DD-r2SCAN gives a Pb dopant on a Ga site in wurtzite gallium nitride in P6₃mc, no. 186 (total magnetic moment 0 μB for q = +1 and 1 μB for q = 0) a mass-weighted displacement ΔQ between the charge states (+1/0) of 1.13 amu^½ Å and a largest displacement of an atom between the charge states (+1/0) of 0.14 Å.

DD-r2SCAN predicts that a Ru dopant on a Hf site in monoclinic hafnia (total magnetic moment 2 μB for q = 0 and 1 μB for q = -1) has a mass-weighted displacement ΔQ between the charge states (0/-1) of 1.50 amu^½ Å and a largest displacement of an atom between the charge states (0/-1) of 0.11 Å.

DFT (r2SCAN) predicts that a C dopant on an O site in quartz (silica) in P3₂21, no. 154 (total magnetic moment 1 μB for q = -1 and 0 μB for q = -2) has a mass-weighted displacement ΔQ between the charge states (-1/-2) of 8.50 amu^½ Å and a largest displacement of an atom between the charge states (-1/-2) of 1.31 Å.

DFT (r2SCAN) predicts that a single vacancy in silicon-I (total magnetic moment 1 μB for q = -1 and 0 μB for q = -2) (remark: the spin is unsure) has a mass-weighted displacement ΔQ between the charge states (-1/-2) of 6.32 amu^½ Å and a largest displacement of an atom between the charge states (-1/-2) of 0.83 Å.